Computed values

InMg2CuS4 (I-42m) by r2SCAN → (∂E_g/∂T)_V at 300 K -0.51 meV/K, fixed-lattice el-ph contribution to ΔE_g(ZPR) -123 meV, electron-phonon renormalization of the band gap at 300 K (fixed lattice) -225 meV